Relaxed structures from a DFT study of an adatom of Ni on free-standing monolayer antimonene (buckled honeycomb)

They can include metastable forms and reference structures, such as a clean host or a free molecule. Learned potentials proposed many of the starting structures, and made any amorphous part.

A slab (NiSb72, charge +2), relaxed in r2SCAN+rVV10:
73
Lattice="24.4254 0 0 -12.2127 21.153 0 0 0 18" pbc="T T F"
Sb 20.289 0.042 8.094
Sb -1.968 3.48 8.06
Sb -4.061 7.04 8.078
Sb 0.025 7.052 8.11
Sb -2.039 10.581 8.056
Sb 2.057 10.564 8.123
Sb 18.307 10.565 8.114
Sb -4.086 14.111 8.078
Sb -0.009 14.101 8.059
Sb 4.079 14.083 8.107
Sb 16.273 14.094 8.134
Sb -10.153 17.625 8.119
Sb -6.099 17.644 8.145
Sb -2.031 17.644 8.127
Sb 2.047 17.623 8.085
Sb 6.179 17.601 8.059
Sb 10.251 17.565 8.149
Sb 8.124 0.018 8.239
Sb 12.211 0.014 8.2
Sb 16.299 0.021 8.189
Sb 2.07 3.505 8.241
Sb 14.254 3.521 8.247
Sb 18.31 3.493 8.186
Sb 4.091 7.035 8.215
Sb 16.272 7.042 8.188
Sb 6.125 10.562 8.209
Sb 14.224 10.583 8.22
Sb 8.17 14.08 8.227
Sb -12.122 21.122 8.157
Sb 4.039 0.038 8.288
Sb 6.13 3.528 8.297
Sb 10.187 3.531 8.289
Sb 8.163 7.039 8.295
Sb 12.212 7.039 8.28
Sb 10.186 10.558 8.282
Sb 12.164 14.117 8.27
Ni 10.178 19.981 8.99
Sb 20.402 4.687 9.713
Sb -2.048 8.244 9.706
Sb -4.073 11.761 9.71
Sb -0.024 11.761 9.703
Sb -6.116 15.279 9.749
Sb -2.048 15.269 9.716
Sb 2.01 15.273 9.709
Sb 4.104 18.765 9.717
Sb 22.311 1.239 9.837
Sb -0.033 4.722 9.766
Sb 2.013 8.239 9.788
Sb 18.341 8.219 9.761
Sb 4.049 11.765 9.785
Sb 16.293 11.76 9.794
Sb 6.071 15.297 9.758
Sb 14.254 15.308 9.801
Sb -8.161 18.78 9.814
Sb -4.071 18.787 9.81
Sb 0.017 18.784 9.773
Sb 8.055 18.833 9.834
Sb 1.958 1.2 9.941
Sb 6.093 1.18 9.925
Sb 10.172 1.16 9.883
Sb 14.241 1.161 9.86
Sb 18.297 1.181 9.873
Sb 4.059 4.719 9.896
Sb 8.15 4.704 9.944
Sb 12.228 4.695 9.919
Sb 16.294 4.711 9.853
Sb 6.083 8.238 9.876
Sb 10.181 8.223 9.935
Sb 14.259 8.239 9.868
Sb 8.116 11.749 9.883
Sb 12.203 11.764 9.905
Sb 10.11 15.322 9.925
Sb 12.272 18.757 9.894

A slab (NiSb72, charge +2), relaxed in r2SCAN+rVV10:
73
Lattice="24.4254 0 0 -12.2127 21.153 0 0 0 18" pbc="T T F"
Sb 20.285 0.034 8.096
Sb -1.972 3.476 8.061
Sb -4.059 7.042 8.088
Sb 0.018 7.053 8.125
Sb -2.04 10.585 8.101
Sb 18.313 10.567 8.132
Sb -4.083 14.108 8.126
Sb -0.014 14.098 8.117
Sb 4.068 14.081 8.137
Sb 16.277 14.092 8.147
Sb -10.155 17.619 8.126
Sb 2.041 17.614 8.121
Sb 6.171 17.594 8.074
Sb 8.12 0.006 8.238
Sb 12.209 0.001 8.203
Sb 16.298 0.012 8.193
Sb 2.063 3.501 8.235
Sb 14.255 3.511 8.219
Sb 18.311 3.491 8.176
Sb 4.08 7.035 8.203
Sb 8.154 7.035 8.249
Sb 12.212 7.035 8.231
Sb 16.276 7.041 8.168
Sb 2.046 10.565 8.154
Sb 6.114 10.565 8.197
Sb 10.181 10.559 8.244
Sb 14.227 10.584 8.197
Sb 8.164 14.082 8.222
Sb -6.1 17.637 8.169
Sb -2.033 17.633 8.167
Sb 10.246 17.564 8.151
Sb -12.125 21.118 8.158
Sb 4.034 0.031 8.288
Sb 6.122 3.519 8.272
Sb 10.183 3.52 8.251
Sb 12.162 14.118 8.258
Ni 10.175 19.976 8.995
Sb 20.397 4.683 9.712
Sb -2.052 8.236 9.732
Sb 4.105 18.767 9.738
Sb 22.31 1.236 9.837
Sb -0.037 4.714 9.768
Sb 16.287 4.71 9.832
Sb 2.015 8.228 9.802
Sb 6.088 8.231 9.85
Sb 14.249 8.233 9.835
Sb 18.332 8.212 9.765
Sb -4.082 11.755 9.752
Sb -0.023 11.754 9.755
Sb 4.055 11.756 9.804
Sb 16.282 11.752 9.798
Sb -6.126 15.278 9.781
Sb -2.053 15.269 9.771
Sb 2.013 15.272 9.756
Sb 6.075 15.291 9.774
Sb 14.247 15.301 9.803
Sb -8.168 18.78 9.824
Sb -4.078 18.792 9.834
Sb 0.014 18.789 9.803
Sb 8.052 18.831 9.841
Sb 1.956 1.201 9.939
Sb 6.09 1.183 9.915
Sb 10.168 1.166 9.87
Sb 14.239 1.166 9.852
Sb 18.295 1.185 9.87
Sb 4.061 4.716 9.879
Sb 8.149 4.704 9.903
Sb 12.222 4.695 9.876
Sb 10.178 8.216 9.885
Sb 8.12 11.741 9.862
Sb 12.196 11.754 9.877
Sb 10.11 15.317 9.92
Sb 12.271 18.756 9.897

A slab (NiSb72, charge +2), relaxed in r2SCAN+rVV10:
73
Lattice="24.4254 0 0 -12.2127 21.153 0 0 0 18" pbc="T T F"
Sb 22.358 3.454 8.049
Sb 20.349 7.05 8.107
Sb -0.015 7.05 8.088
Sb -2.039 10.598 8.093
Sb 2.04 10.561 8.143
Sb 18.306 10.558 8.148
Sb -4.077 14.108 8.108
Sb 0.006 14.109 8.116
Sb 16.275 14.065 8.146
Sb -6.128 17.624 8.122
Sb 6.113 17.568 8.122
Sb 14.191 17.563 8.088
Sb -12.13 21.145 8.102
Sb 8.033 21.118 8.133
Sb 4.02 0.017 8.207
Sb 8.127 0.001 8.199
Sb 12.226 0.003 8.217
Sb 2.045 3.513 8.176
Sb 6.094 3.509 8.228
Sb 18.29 3.52 8.207
Sb 4.082 7.047 8.183
Sb 16.263 7.048 8.197
Sb 6.128 10.58 8.228
Sb 14.221 10.574 8.22
Sb 4.072 14.072 8.162
Sb -2.04 17.634 8.151
Sb 2.04 17.63 8.151
Sb 10.132 17.568 8.162
Sb 16.329 0.019 8.254
Sb 10.17 3.517 8.251
Sb 14.242 3.511 8.254
Sb 8.139 7.027 8.255
Sb 12.201 7.025 8.262
Sb 10.17 10.539 8.28
Sb 8.188 14.094 8.288
Sb 12.164 14.086 8.262
Ni 10.171 19.972 8.984
Sb -0.052 4.701 9.713
Sb 20.398 4.71 9.742
Sb -2.032 8.255 9.724
Sb -4.064 11.769 9.746
Sb -0.003 11.766 9.748
Sb -8.198 18.775 9.749
Sb 22.419 1.221 9.827
Sb 4.061 4.721 9.84
Sb 2.01 8.214 9.774
Sb 18.341 8.222 9.789
Sb 4.055 11.746 9.819
Sb 16.298 11.748 9.813
Sb -6.108 15.285 9.755
Sb -2.035 15.277 9.757
Sb 2.039 15.284 9.775
Sb 6.088 15.281 9.824
Sb 14.27 15.279 9.797
Sb -4.093 18.793 9.795
Sb 0.007 18.795 9.813
Sb 4.112 18.777 9.797
Sb 2.013 1.223 9.876
Sb 6.089 1.166 9.856
Sb 10.173 1.163 9.86
Sb 14.263 1.173 9.888
Sb 18.371 1.231 9.909
Sb 8.126 4.685 9.888
Sb 12.211 4.687 9.9
Sb 16.286 4.73 9.863
Sb 6.097 8.234 9.859
Sb 10.173 8.197 9.912
Sb 14.254 8.238 9.862
Sb 8.152 11.745 9.914
Sb 12.211 11.748 9.899
Sb 8.047 18.805 9.888
Sb 12.306 18.83 9.854
Sb 10.202 15.345 9.951

A slab (NiSb72, charge +2, net moment 2 μB), relaxed in r2SCAN+rVV10:
73
Lattice="24.4254 0 0 -12.2127 21.153 0 0 0 18" pbc="T T F"
Sb -2.038 10.573 8.046
Sb -0.003 14.1 8.05
Sb 20.299 0.026 8.13
Sb 22.394 3.497 8.071
Sb 0.012 7.042 8.098
Sb 20.342 7.044 8.089
Sb 2.053 10.561 8.11
Sb 18.298 10.566 8.115
Sb -4.077 14.102 8.064
Sb 4.079 14.09 8.098
Sb 16.272 14.093 8.125
Sb -6.108 17.637 8.133
Sb -2.042 17.645 8.126
Sb 2.03 17.635 8.097
Sb 6.127 17.633 8.073
Sb 10.181 17.556 8.146
Sb 14.231 17.635 8.108
Sb 0.062 0.026 8.152
Sb 8.131 0.015 8.234
Sb 12.212 0.016 8.211
Sb 16.296 0.028 8.22
Sb 2.059 3.489 8.247
Sb 18.296 3.492 8.215
Sb 4.085 7.029 8.218
Sb 16.265 7.035 8.2
Sb 6.126 10.566 8.214
Sb 14.226 10.57 8.219
Sb 8.179 14.093 8.238
Sb 4.055 0.027 8.265
Sb 6.115 3.525 8.302
Sb 10.172 3.534 8.302
Sb 14.233 3.528 8.271
Sb 8.151 7.039 8.303
Sb 12.197 7.041 8.295
Sb 10.177 10.56 8.289
Sb 12.177 14.096 8.251
Ni 10.176 19.975 9.002
Sb 20.387 4.7 9.742
Sb -2.039 8.234 9.701
Sb -4.059 11.751 9.699
Sb -0.013 11.753 9.693
Sb -6.095 15.264 9.734
Sb -2.034 15.258 9.705
Sb 2.023 15.267 9.705
Sb 4.085 18.767 9.749
Sb -0.041 4.703 9.758
Sb 2.011 8.229 9.779
Sb 18.339 8.224 9.771
Sb 4.053 11.763 9.777
Sb 16.298 11.757 9.791
Sb 6.081 15.303 9.756
Sb 14.267 15.3 9.785
Sb -8.158 18.765 9.793
Sb -4.074 18.778 9.804
Sb 0.008 18.779 9.782
Sb 2.01 1.164 9.936
Sb 6.109 1.161 9.917
Sb 10.18 1.151 9.888
Sb 14.247 1.16 9.879
Sb 18.335 1.162 9.898
Sb 22.383 1.241 9.855
Sb 4.058 4.707 9.904
Sb 12.216 4.695 9.938
Sb 16.293 4.703 9.873
Sb 6.086 8.234 9.884
Sb 10.177 8.222 9.946
Sb 14.267 8.229 9.876
Sb 12.222 11.749 9.901
Sb 8.127 11.751 9.894
Sb 10.171 15.295 9.925
Sb 8.079 18.767 9.855
Sb 12.264 18.765 9.876
Sb 8.142 4.698 9.954

A slab (NiSb72, charge +2, net moment 2 μB), relaxed in r2SCAN+rVV10:
73
Lattice="24.4254 0 0 -12.2127 21.153 0 0 0 18" pbc="T T F"
Sb 24.414 0.011 7.807
Sb 6.095 3.523 7.937
Sb 10.176 3.519 7.905
Sb 14.248 3.519 7.902
Sb 18.328 3.523 7.933
Sb 8.131 7.061 7.907
Sb 12.212 7.056 7.878
Sb 16.291 7.06 7.899
Sb 10.167 10.589 7.908
Sb 14.255 10.588 7.903
Sb 12.211 14.119 7.937
Sb -1.998 3.546 8.027
Sb 1.999 3.554 8.024
Sb -4.054 7.072 7.967
Sb -0.003 7.062 8.044
Sb 4.053 7.072 7.975
Sb -6.088 10.593 7.96
Sb -2.025 10.589 8.031
Sb 2.025 10.589 8.034
Sb 6.087 10.594 7.968
Sb -8.12 14.114 7.974
Sb -4.059 14.111 8.031
Sb 4.059 14.112 8.037
Sb 8.118 14.114 7.979
Sb -6.099 17.627 8.047
Sb -2.033 17.617 8.035
Sb 2.035 17.619 8.037
Sb 6.098 17.629 8.05
Sb 10.135 17.65 8.023
Sb -10.139 17.652 8.021
Sb -8.143 21.112 8.022
Sb -4.066 21.132 7.976
Sb -0.001 21.134 7.966
Sb 4.065 21.132 7.974
Sb 8.144 21.115 8.03
Sb 0.001 14.106 8.058
Sb 8.152 4.711 9.545
Sb 12.213 4.715 9.527
Sb 16.271 4.713 9.54
Sb 10.185 8.226 9.529
Sb 14.24 8.227 9.526
Sb 12.213 11.744 9.546
Sb 6.124 1.195 9.606
Sb 10.182 1.2 9.583
Sb 14.242 1.201 9.582
Sb 18.295 1.197 9.606
Sb 4.097 4.716 9.607
Sb 20.328 4.716 9.601
Sb 6.125 8.227 9.585
Sb 18.298 8.225 9.577
Sb -4.087 11.747 9.649
Sb 8.156 11.742 9.588
Sb 16.269 11.741 9.581
Sb 10.181 15.254 9.61
Sb 14.243 15.256 9.606
Sb 2.085 1.208 9.667
Sb 22.335 1.211 9.684
Sb -0.001 4.719 9.7
Sb -2.058 8.232 9.66
Sb 2.051 8.232 9.662
Sb 4.083 11.748 9.655
Sb -0.001 11.752 9.689
Sb -6.114 15.263 9.664
Sb -2.039 15.281 9.69
Sb 2.037 15.283 9.693
Sb 6.113 15.266 9.668
Sb 12.212 18.748 9.664
Sb -8.131 18.799 9.699
Sb -4.059 18.82 9.665
Sb -0.001 18.823 9.655
Sb 4.059 18.824 9.668
Sb 8.13 18.799 9.703
Ni 0 0.003 10.193

A slab (NiSb72, net moment 2 μB), relaxed in r2SCAN+rVV10:
73
Lattice="24.4254 0 0 -12.2127 21.153 0 0 0 18" pbc="T T F"
Sb 10.549 17.572 7.886
Sb 20.342 0.021 8.03
Sb -1.982 3.51 8.06
Sb 20.356 7.038 8.074
Sb 0.026 7.062 8.113
Sb -2.035 10.584 8.069
Sb 2.06 10.589 8.14
Sb 18.304 10.572 8.102
Sb -4.089 14.123 8.093
Sb 0 14.109 8.113
Sb 16.254 14.114 8.126
Sb 18.297 3.494 8.172
Sb 4.097 7.048 8.231
Sb 16.271 7.026 8.187
Sb 6.128 10.583 8.216
Sb 10.189 10.555 8.237
Sb 14.222 10.576 8.193
Sb 4.091 14.138 8.182
Sb 8.125 14.114 8.166
Sb 12.158 14.095 8.209
Sb 2.03 17.619 8.152
Sb -6.126 17.658 8.169
Sb -2.035 17.657 8.173
Sb 14.179 17.654 8.18
Sb -12.166 21.108 8.219
Sb 4.087 21.132 8.24
Sb 4.032 0.027 8.324
Sb 8.123 0.022 8.28
Sb 12.218 0.015 8.259
Sb 2.071 3.51 8.255
Sb 6.119 3.526 8.32
Sb 10.181 3.527 8.318
Sb 14.254 3.513 8.275
Sb 8.149 7.036 8.291
Sb 12.209 7.034 8.277
Sb 6.272 17.665 8.279
Ni 10.058 19.776 8.993
Sb 20.397 4.678 9.688
Sb -2.043 8.235 9.691
Sb 18.347 8.223 9.733
Sb -0.018 11.749 9.718
Sb -4.07 11.757 9.694
Sb -6.122 15.276 9.738
Sb -2.049 15.267 9.733
Sb 10.122 15.435 9.722
Sb 18.378 1.12 9.828
Sb 22.328 1.196 9.78
Sb -0.03 4.725 9.752
Sb 16.319 4.698 9.845
Sb 2.02 8.249 9.778
Sb 14.271 8.24 9.838
Sb 4.066 11.776 9.791
Sb 8.16 11.786 9.825
Sb 16.294 11.762 9.753
Sb 2.009 15.274 9.77
Sb 6.127 15.274 9.836
Sb 14.221 15.284 9.769
Sb 4.09 18.748 9.796
Sb -8.157 18.771 9.842
Sb -4.086 18.779 9.826
Sb 0.016 18.779 9.816
Sb 1.989 1.211 9.945
Sb 6.094 1.173 9.938
Sb 10.18 1.158 9.91
Sb 14.274 1.156 9.887
Sb 4.065 4.727 9.897
Sb 8.149 4.708 9.942
Sb 12.237 4.696 9.919
Sb 10.183 8.234 9.896
Sb 6.102 8.253 9.869
Sb 12.21 11.745 9.855
Sb 12.228 18.797 9.966
Sb 7.909 19.103 10.114

A slab (NiSb72), relaxed in r2SCAN+rVV10:
73
Lattice="24.4254 0 0 -12.2127 21.153 0 0 0 18" pbc="T T F"
Sb -2.031 10.57 8.043
Sb -4.069 14.103 8.037
Sb 22.39 3.505 8.075
Sb 0.02 7.043 8.104
Sb 20.339 7.041 8.098
Sb 2.059 10.563 8.119
Sb 18.299 10.56 8.099
Sb 0.008 14.104 8.053
Sb 4.085 14.089 8.113
Sb 16.271 14.089 8.084
Sb -6.099 17.647 8.095
Sb 2.034 17.646 8.118
Sb 6.122 17.637 8.085
Sb 14.233 17.638 8.062
Sb -2.032 17.654 8.12
Sb 0.071 0.04 8.176
Sb 8.14 0.028 8.242
Sb 20.284 0.039 8.186
Sb 4.094 7.031 8.237
Sb 16.262 7.027 8.231
Sb 6.133 10.565 8.237
Sb 14.22 10.563 8.22
Sb 10.176 17.547 8.175
Sb 4.056 0.044 8.264
Sb 12.219 0.027 8.252
Sb 16.301 0.043 8.283
Sb 2.066 3.487 8.267
Sb 6.116 3.529 8.32
Sb 10.179 3.537 8.337
Sb 14.24 3.527 8.328
Sb 18.289 3.484 8.273
Sb 8.154 7.041 8.328
Sb 12.201 7.04 8.327
Sb 10.176 10.565 8.309
Sb 8.188 14.095 8.265
Sb 12.165 14.094 8.253
Ni 10.18 19.977 9.007
Sb -0.046 4.707 9.742
Sb 20.403 4.709 9.742
Sb -2.036 8.235 9.684
Sb -4.06 11.757 9.663
Sb -0.013 11.756 9.677
Sb 16.307 11.769 9.749
Sb -6.097 15.268 9.673
Sb -2.037 15.26 9.675
Sb 2.027 15.269 9.699
Sb 6.079 15.312 9.748
Sb 14.281 15.311 9.724
Sb -8.158 18.754 9.732
Sb 22.393 1.255 9.836
Sb 2.009 8.234 9.771
Sb 18.347 8.237 9.758
Sb 4.05 11.767 9.774
Sb -4.077 18.771 9.769
Sb 0.004 18.771 9.782
Sb 4.09 18.756 9.757
Sb 8.076 18.76 9.84
Sb 12.287 18.758 9.828
Sb 10.176 1.149 9.901
Sb 2.022 1.164 9.934
Sb 6.11 1.155 9.904
Sb 14.245 1.157 9.919
Sb 18.338 1.166 9.948
Sb 4.057 4.712 9.903
Sb 16.299 4.715 9.907
Sb 6.086 8.237 9.889
Sb 14.272 8.24 9.88
Sb 8.127 11.755 9.899
Sb 12.233 11.756 9.888
Sb 10.182 15.292 9.929
Sb 8.138 4.699 9.96
Sb 12.216 4.701 9.963
Sb 10.179 8.231 9.952

A slab (NiSb72, charge +1, net moment 1 μB), relaxed in r2SCAN+rVV10:
73
Lattice="24.4254 0 0 -12.2127 21.153 0 0 0 18" pbc="T T F"
Sb 20.287 0.06 8.136
Sb -1.988 3.502 8.075
Sb 20.353 7.04 8.098
Sb 0.022 7.055 8.114
Sb -2.041 10.576 8.063
Sb 2.055 10.567 8.121
Sb 18.304 10.565 8.121
Sb -4.084 14.107 8.071
Sb -0.009 14.099 8.059
Sb 4.076 14.091 8.101
Sb 16.269 14.095 8.123
Sb -10.16 17.64 8.105
Sb -6.096 17.647 8.131
Sb -2.03 17.647 8.123
Sb 2.041 17.631 8.091
Sb 6.16 17.625 8.062
Sb 0.071 0 8.172
Sb 8.124 0.021 8.232
Sb 12.207 0.02 8.206
Sb 16.29 0.029 8.215
Sb 18.303 3.49 8.223
Sb 4.087 7.031 8.222
Sb 16.268 7.041 8.206
Sb 6.124 10.562 8.212
Sb 14.223 10.582 8.221
Sb 8.171 14.085 8.234
Sb 10.228 17.558 8.162
Sb 4.041 0.042 8.28
Sb 2.067 3.496 8.258
Sb 6.125 3.531 8.297
Sb 10.184 3.536 8.292
Sb 14.25 3.526 8.268
Sb 8.158 7.045 8.294
Sb 12.207 7.044 8.286
Sb 10.182 10.567 8.283
Sb 12.161 14.118 8.264
Ni 10.177 19.98 9.006
Sb 20.404 4.689 9.731
Sb -2.042 8.237 9.706
Sb -4.067 11.759 9.701
Sb -0.017 11.757 9.696
Sb -6.109 15.275 9.725
Sb -2.043 15.265 9.701
Sb 2.016 15.27 9.698
Sb 6.073 15.305 9.741
Sb 4.099 18.76 9.721
Sb 22.336 1.251 9.844
Sb -0.03 4.721 9.763
Sb 2.017 8.24 9.78
Sb 18.342 8.223 9.767
Sb 4.053 11.769 9.771
Sb 16.297 11.762 9.782
Sb 14.263 15.312 9.773
Sb -8.147 18.772 9.786
Sb -4.065 18.782 9.79
Sb 0.017 18.781 9.765
Sb 8.069 18.803 9.835
Sb 1.982 1.179 9.941
Sb 6.101 1.172 9.908
Sb 10.171 1.157 9.872
Sb 14.236 1.158 9.866
Sb 18.298 1.167 9.898
Sb 4.066 4.712 9.895
Sb 8.151 4.704 9.933
Sb 12.224 4.697 9.919
Sb 16.295 4.71 9.869
Sb 6.087 8.234 9.87
Sb 10.181 8.228 9.926
Sb 14.262 8.239 9.867
Sb 8.119 11.747 9.878
Sb 12.213 11.764 9.892
Sb 10.128 15.301 9.924
Sb 12.279 18.744 9.872

A slab (NiSb72, charge +1, net moment 1 μB), relaxed in HSE06:
73
Lattice="24.4802 0 0 -12.2401 21.2005 0 0 0 18" pbc="T T F"
Sb -0.012 14.132 8.048
Sb 6.163 17.651 8.036
Sb 20.293 0.091 8.131
Sb -1.98 3.534 8.052
Sb 0.024 7.077 8.105
Sb 20.396 7.059 8.085
Sb -2.046 10.601 8.052
Sb 2.061 10.594 8.113
Sb 18.344 10.588 8.118
Sb -4.094 14.139 8.066
Sb 4.082 14.122 8.09
Sb 16.308 14.119 8.125
Sb -10.15 17.668 8.105
Sb -6.102 17.689 8.133
Sb -2.033 17.689 8.119
Sb 2.043 17.67 8.077
Sb 8.136 0.026 8.243
Sb 12.225 0.023 8.208
Sb 16.308 0.033 8.205
Sb 18.334 3.505 8.217
Sb 4.098 7.045 8.232
Sb 16.3 7.061 8.207
Sb 6.139 10.583 8.221
Sb 14.252 10.606 8.23
Sb 8.186 14.105 8.243
Sb 10.277 17.562 8.19
Sb -12.14 21.198 8.208
Sb 4.045 0.047 8.307
Sb 2.076 3.505 8.275
Sb 6.138 3.541 8.317
Sb 10.204 3.547 8.304
Sb 14.277 3.537 8.273
Sb 8.174 7.062 8.31
Sb 12.232 7.061 8.298
Sb 10.204 10.591 8.301
Sb 12.183 14.148 8.286
Ni 10.204 20.026 9.003
Sb -0.027 4.743 9.748
Sb 20.456 4.7 9.698
Sb 18.389 8.24 9.747
Sb -2.044 8.256 9.68
Sb -4.071 11.785 9.68
Sb -0.015 11.784 9.67
Sb -6.116 15.308 9.707
Sb -2.044 15.299 9.678
Sb 2.021 15.304 9.671
Sb 6.084 15.339 9.72
Sb 0.024 18.821 9.745
Sb 4.113 18.8 9.688
Sb 22.361 1.286 9.804
Sb 2.021 8.264 9.762
Sb 4.062 11.8 9.752
Sb 16.341 11.784 9.771
Sb 14.308 15.34 9.766
Sb -8.147 18.811 9.785
Sb -4.064 18.823 9.778
Sb 8.064 18.848 9.791
Sb 6.12 1.177 9.913
Sb 10.194 1.159 9.866
Sb 14.262 1.159 9.853
Sb 18.312 1.18 9.882
Sb 4.08 4.726 9.899
Sb 8.174 4.716 9.935
Sb 12.255 4.708 9.914
Sb 16.333 4.727 9.856
Sb 10.207 8.245 9.926
Sb 6.1 8.253 9.869
Sb 14.297 8.258 9.86
Sb 8.137 11.767 9.88
Sb 12.246 11.785 9.895
Sb 10.142 15.309 9.938
Sb 12.348 18.749 9.862
Sb 1.999 1.197 9.964

A slab (NiSb72), relaxed in HSE06:
73
Lattice="24.4802 0 0 -12.2401 21.2005 0 0 0 18" pbc="T T F"
Sb -2.04 10.593 7.987
Sb -4.087 14.138 7.989
Sb 0.006 14.138 7.987
Sb 22.44 3.515 8.057
Sb 0.025 7.056 8.076
Sb 20.374 7.056 8.077
Sb 2.072 10.582 8.081
Sb 18.328 10.582 8.083
Sb 4.102 14.117 8.074
Sb 16.298 14.118 8.078
Sb -6.117 17.695 8.08
Sb -2.04 17.704 8.085
Sb 2.037 17.695 8.077
Sb 6.136 17.677 8.055
Sb 14.265 17.678 8.06
Sb 0.082 0.045 8.204
Sb 20.318 0.047 8.205
Sb 10.202 17.575 8.201
Sb 8.156 0.04 8.263
Sb 12.244 0.04 8.263
Sb 4.062 0.055 8.295
Sb 16.338 0.056 8.295
Sb 2.079 3.489 8.293
Sb 18.321 3.49 8.294
Sb 4.113 7.042 8.259
Sb 16.287 7.043 8.261
Sb 6.157 10.583 8.257
Sb 14.244 10.584 8.259
Sb 8.216 14.122 8.288
Sb 12.184 14.122 8.29
Sb 6.133 3.54 8.374
Sb 14.267 3.541 8.374
Sb 10.2 3.552 8.396
Sb 8.177 7.057 8.393
Sb 12.224 7.057 8.394
Sb 10.201 10.585 8.369
Ni 10.199 20.024 9.01
Sb -2.04 8.261 9.629
Sb -4.063 11.788 9.605
Sb -0.017 11.788 9.603
Sb -6.106 15.303 9.632
Sb -2.04 15.292 9.605
Sb 2.026 15.303 9.629
Sb -0.056 4.725 9.717
Sb 20.456 4.725 9.718
Sb 2.004 8.262 9.74
Sb 18.397 8.262 9.742
Sb 4.047 11.801 9.738
Sb 16.353 11.801 9.741
Sb 6.08 15.353 9.714
Sb 14.319 15.353 9.718
Sb -8.176 18.79 9.721
Sb -4.083 18.804 9.744
Sb 0.004 18.804 9.743
Sb 4.097 18.789 9.718
Sb 22.441 1.272 9.816
Sb 8.079 18.796 9.815
Sb 12.32 18.797 9.818
Sb 10.2 1.142 9.92
Sb 6.125 1.151 9.931
Sb 14.275 1.151 9.93
Sb 4.059 4.729 9.928
Sb 16.341 4.73 9.929
Sb 6.088 8.263 9.915
Sb 14.311 8.263 9.917
Sb 8.134 11.787 9.924
Sb 12.265 11.788 9.925
Sb 2.025 1.169 9.959
Sb 18.374 1.17 9.96
Sb 8.154 4.709 10.012
Sb 12.246 4.708 10.013
Sb 10.2 8.252 10.01
Sb 10.199 15.328 9.953

A slab (NiSb72, net moment 2 μB), relaxed in HSE06:
73
Lattice="24.4802 0 0 -12.2401 21.2005 0 0 0 18" pbc="T T F"
Sb 10.604 17.524 7.944
Sb -2.035 10.598 8.049
Sb 20.309 0.073 8.083
Sb -1.996 3.519 8.091
Sb 20.4 7.047 8.096
Sb 0.022 7.071 8.119
Sb 2.07 10.604 8.124
Sb 18.347 10.583 8.105
Sb -4.089 14.142 8.051
Sb 0.007 14.137 8.061
Sb 16.299 14.126 8.121
Sb 4.106 14.158 8.15
Sb -6.108 17.694 8.126
Sb -2.032 17.703 8.125
Sb 2.018 17.677 8.103
Sb 16.312 0.008 8.242
Sb 18.304 3.543 8.209
Sb 4.11 7.064 8.245
Sb 16.289 7.055 8.228
Sb 6.152 10.604 8.241
Sb 14.25 10.594 8.237
Sb 8.165 14.14 8.207
Sb 6.225 17.689 8.216
Sb 14.276 17.671 8.169
Sb -12.196 21.145 8.239
Sb 4.043 0.023 8.301
Sb 8.141 0.029 8.267
Sb 12.23 0.03 8.255
Sb 2.072 3.524 8.256
Sb 6.134 3.54 8.327
Sb 10.199 3.549 8.349
Sb 14.272 3.539 8.32
Sb 8.171 7.059 8.337
Sb 12.232 7.06 8.343
Sb 10.218 10.583 8.308
Sb 12.191 14.106 8.266
Ni 10.04 19.738 8.996
Sb 20.436 4.692 9.709
Sb 18.393 8.244 9.74
Sb -2.043 8.261 9.681
Sb -4.067 11.786 9.659
Sb -0.013 11.784 9.672
Sb -6.112 15.308 9.688
Sb -2.043 15.302 9.665
Sb 2.015 15.319 9.702
Sb 4.082 18.79 9.744
Sb 18.362 1.176 9.842
Sb 22.365 1.191 9.77
Sb -0.025 4.736 9.755
Sb 2.021 8.271 9.765
Sb 4.067 11.809 9.769
Sb 16.35 11.785 9.753
Sb 6.123 15.32 9.802
Sb 14.29 15.309 9.768
Sb 10.166 15.415 9.79
Sb -8.124 18.802 9.8
Sb -4.076 18.813 9.779
Sb 0.009 18.817 9.771
Sb 2.003 1.209 9.919
Sb 6.101 1.168 9.912
Sb 10.19 1.158 9.902
Sb 14.281 1.157 9.888
Sb 4.071 4.733 9.891
Sb 16.335 4.737 9.882
Sb 6.106 8.273 9.885
Sb 10.198 8.253 9.949
Sb 14.306 8.269 9.882
Sb 8.167 11.814 9.86
Sb 12.259 11.763 9.907
Sb 12.344 18.803 9.926
Sb 8.155 4.715 9.96
Sb 12.25 4.708 9.957
Sb 7.843 19.119 10.056
